Simulation summary

Within r2SCAN, MgO4ScY (Aem2) is found to have a volume of 11.8 Å³/atom.